CuAlI4 (I-4) was studied in r2SCAN, where its enthalpy of formation equals -0.77 eV per atom. Within HSE06, Fr2TlInCl6 (Fm-3m) is found to have an enthalpy of formation of -1.58 eV per atom. TaWS3Te (P3m1) was studied in RPA@r2SCAN, where its enthalpy of formation equals -0.87 eV per atom. Hf3V3C2N4 (P3m1) was studied in r2SCAN+SOC (remark: doubtful: it includes the strain energy of another functional's geometry), where its enthalpy of formation equals -1.26 eV per atom. Within LDA, Cd2ZnSeTeS (Cc) (remark: doubtful: it includes the strain energy of another functional's geometry) is found to have an enthalpy of formation of -0.53 eV per atom. Within r2SCAN+SOC, Sc2CuAl3 (Cm) is found to have an enthalpy of formation of -0.48 eV per atom. ordered K0.5Na0.5C (Pmmn) was studied in PBEsol, where its enthalpy of formation equals 0.28 eV per atom. Within r2SCAN, CdAlInSeTe3 (P1) is found to have an enthalpy of formation of -0.62 eV per atom.